{"formula": "Sr2CaZr3O9", "sg": "P4/mmm", "case": "at 4.5 GPa", "xc": "rigid-ion Morse (force field)", "cell volume per atom [Å³/atom]": 13.9}